LaSc₂Al₃(110) in P4/mmm (thickness t = 9.8 Å) was studied in r2SCAN+SOC, where its surface energy equals 1.1 J/m².
Within DFT-LDA, Sb₄As₂Te₃Se in Cm (remark: doubtful: it includes the strain energy of another functional's geometry) is found to have an energy of mixing from Sb2AsTe2 and Sb2AsSe2 in the C2/m structure of 7.939 meV/atom.
BaMo₃Te₃ in P6₃/m was studied in rMS-RPBEl, where its density of states within about 0.4 eV of the Fermi level equals 0.541 states/eV per atom.
Substitutional platinum on the iridium site (Pt_Ir) in V₂MoIr in Fm3̄m (site fraction 1/8) was studied in r2SCAN meta-GGA, where its substitution energy equals 0.4 eV.
Na₃Ba₃AsSb₂ in P6̄2m was studied in PET-OMat-S (machine-learned potential) (remark: without LO-TO splitting), where its top optical phonon equals 166 cm⁻¹.
MgZnGa₆ in P4/mmm was studied in vdW-DF3-opt2, where its density of states within about 0.4 eV of the Fermi level equals 0.374 states/eV per atom.
Within vdW-DF3-opt1, substitutional gold on the zinc site (Au_Zn) in wurtzite zinc telluride (site fraction 1/18) (remark: doubtful: it includes the strain energy of another functional's geometry) is found to have a substitution energy of 1.4 eV.
Ti₃GaO(110) in Cmcm (thickness t = 11.8 Å) was studied in SG4, where its work function equals 3.4 eV.
Within r2SCAN meta-GGA, AsNbO4 in P21 is found to have a computed widest gap near the Fermi level of 3.178 eV and a computed gap between filled and empty levels of 3.178 eV.
The (110) surface of Sr2SnO4 in Cmce (5.2 Å film) was studied in HSE06 hybrid DFT, where its surface energy equals 1.1 J/m².
Within DFT-LDA, V₂Sn₂S₃Se₅ in Cm is found to have a net moment of 0.0 μB per atom.
Neutral antisite ruthenium on the platinum sublattice (Ru_Pt) in Ru₂PtAg in Cm (36-atom supercell) was studied in DFT-LDA, where its density of states within about 0.4 eV of the Fermi level equals 0.896 states/eV per atom.